{"formula": "rhombohedral In₂Al₅As₄P₃", "sg": "R3m", "case": "under 2 GPa pressure", "xc": "GFN1-xTB (tight binding)", "volume per atom [A^3/atom]": 22.1}